First-principles data

With Stillinger-Weber (force field), we obtain for Hg2Zn4S3Se3 (P3m1) a volume of 23.0 Å³ per atom.